At the vdW-DF2 level, a 2D sheet of Ge₂ZrF₈ (C2/m, #12) (3 layers) shows an ionization potential of 7.70 eV.

According to r²SCAN, a film, in (0001) orientation, of AcAt₃ (about 12 Å thick) has an ionization potential of 5.82 eV.

At the r²SCAN level, a film, in (010) orientation, of OsTe₂ (osmium telluride) (about 13 Å thick, with S for the outermost Te) shows an ionization potential of 5.04 eV.

At the HSEsol level, a sheet of AuPS2 (Pm) (3 layers) (remark: doubtful) shows an ionization potential of 4.97 eV.

According to r²SCAN, a (0 1 0) slab of CoPS (P2₁/c, #14) (5.3 Å film) has an ionization potential of 5.16 eV.

At the r²SCAN level, Hf replacing Zr in a sheet of ZrSe₂I₂ (25% Hf) shows an ionization potential of 6.07 eV.

According to HISS, a (1 1 0) slab of NaTaN₂ (sodium tantalum nitride) (I4̄2d, #122) (7.5 Å film) has an ionization potential of 4.72 eV.

According to r²SCAN, a (1 0 0) slab of Be₂SnSiP₄ (I4̄, #82) (13.1 Å film) has an ionization potential of 5.15 eV.

At the r²SCAN level, a 2D sheet of CoTeMoO₆ (P2₁2₁2, #18) (2 layers) (remark: not the ground state) shows an ionization potential of 6.49 eV.

At the PBEsol level, the (0001) surface of HoOF (R-3m) (6.3 Å film) shows an ionization potential of 5.35 eV.

At the HSEsol level, a (0 1 0) slab of GeSiO₄ (Cmmm, #65) (12.3 Å film) shows an ionization potential of 9.05 eV.

According to PBEsol, a (1 0 0) slab of RbMgBi intermetallic (P4/nmm, #129) (9.9 Å film) has an ionization potential of 3.29 eV.

At the PBEsol level, the (10-10) surface of BaTiV2O8 (P-3m1) (4.8 Å film) shows an ionization potential of 4.20 eV.

According to HSE06, a (100) film of Ba2SrS3 (about 11 Å thick ({110} on the underlying cubic axes), with Ra for the outermost Ba) has an ionization potential of 4.12 eV.

According to HSE06, the (110) surface of HgZn2S3 (P21) (3.8 Å film) has an ionization potential of 6.58 eV.

According to r²SCAN, a 2D sheet of HfSSe (C2/c, #15) (2 layers) has an ionization potential of 6.20 eV.

According to LDA, a (112̄0) slab of Rb₂AgRhCl₆ (rubidium silver rhodium chloride) (P3̄m1, #164) (10.4 Å film) has an ionization potential of 5.53 eV.

According to PBEsol, a (112̄0) slab of MgHg₃SeTe₃ (R3m, #160) (9.1 Å film) has an ionization potential of 5.21 eV.

According to SG4, the (010) surface of Zn2SeTe (Cm) (6.2 Å film) has an ionization potential of 5.34 eV.

At the PBEsol level, a (0 1 0) slab of GeSiN₂O (Cc, #9) (8.5 Å film) shows an ionization potential of 6.64 eV.

According to optB86b-vdW, a 2D sheet of Mo₃S₂SeTe₃ (Cm, #8) (2 layers) (remark: doubtful) has an ionization potential of 5.49 eV.

At the HSE06 level, a film, in (112̄0) orientation, of Ga₄AlN₂P₃ (about 7 Å thick (on the ordered crystal's own axes), with Sb for the outermost P) shows an ionization potential of 5.52 eV.

According to PBEsol, a (0001) slab of K₂Na₂HgAs₂ (potassium sodium mercury arsenide) (R3̄m, #166) (9.4 Å film) has an ionization potential of 2.17 eV.

At the PBEsol level, the (11-20) surface of Pb2CGe (R3m) (4.0 Å film) shows an ionization potential of 4.46 eV.

According to HSE06, a (1 1 0) slab of fluorite NpO₂ (3.8 Å film) has an ionization potential of 4.62 eV.

At the PBEsol level, a (101̄0) slab of KFeMo₂O₈ (potassium iron molybdenum oxide) (P3̄m1, #164) (14.8 Å film) shows an ionization potential of 5.44 eV.

According to HSE06, the (100) surface of KLi2F3 (I4/mmm) (7.5 Å film) has an ionization potential of 8.56 eV.

According to PBEsol, the (010) surface of LaCO (C2/m) (7.9 Å film) has an ionization potential of 4.54 eV.

According to HSE12, a (0 0 1) slab of K₂UO₄ (potassium uranium oxide) (I4/mmm, #139) (6.6 Å film) has an ionization potential of 5.08 eV.

According to HISS, a sheet of In2TeSe (Cm) (4 layers) (remark: doubtful) has an ionization potential of 5.68 eV.

According to HSE06, a (112̄0) slab of TlAsTe₂ (R3m, #160) (8.3 Å film) has an ionization potential of 4.95 eV.

At the TASK level, the (100) surface of AcZnAsO (P4/nmm) (8.3 Å film) shows an ionization potential of 3.49 eV.